Computed values

| Formula | Space group | Case | Method | Remark | Result |
|---|---|---|---|---|---|
| X1-La2SiO5 | - | titanium replacing lanthanum (8-fold site), substituted fraction x = 1/8 | DFT (PBEsol) | - | substitution energy 3.97 eV |
| AgPd2Ti2 | #127 | - | DFT (r2SCAN) | - | volume 16.3 Å³/atom |
| Pd6TaCa | #123 | neutral tantalum-site vacancy, calculated in a cell of 32 atoms | r2SCAN+SOC | doubtful | density of states within about 0.4 eV of the Fermi level 0.657 states/eV per atom |
| NiNb | #129 | - | DFT (r2SCAN) | - | density of states within about 0.4 eV of the Fermi level 0.661 states/eV per atom |
| Zr8N8TeSe3 | #44 | - | PET-OMAD-S (machine-learned potential) | - | volume 15.3 Å³/atom |
| normal spinel Al2MgO4 | - | molybdenum replacing aluminum, substituted fraction x = 1/16 | BLYP | - | net spin moment of the cell 3 μB |
| HfLi2F6 | #162 | - | DD-PBE0 | - | calculated widest gap near the Fermi level 13.07 eV; calculated gap between filled and empty levels 13.07 eV |
| Sr4Zr4O11 | P1 | Y substituting for Zr (site 4 of 4), 1 in 8 | BLYP | - | net spin moment of the cell 0.968 μB; largest spin moment on one atom 0.238 μB |
| ThK4O4 | #12 | neutral thorium-on-potassium antisite defect (4-fold site), 27-atom supercell, referenced to the pure elements | DFT (r2SCAN) | doubtful | formation energy -2.97 eV |
| Al6Ni3PtCo2 | #10 | (100)-oriented surface, 12.2 Å thick film | DFT (PBEsol) | - | density of states within about 0.2 eV of the Fermi level 0.518 states/eV per atom; spin polarisation near the Fermi level 4.64 %; largest spin moment on one atom 0.401 μB |
| SnAlS2 | #166 | (11-20)-oriented surface, 5.2 Å thick film | HISS | - | calculated band gap 0.00 eV |
| TlLi2AsI6 | #148 | (11-20)-oriented surface, 10.8 Å thick film | MS2 | - | electron affinity 4.19 eV |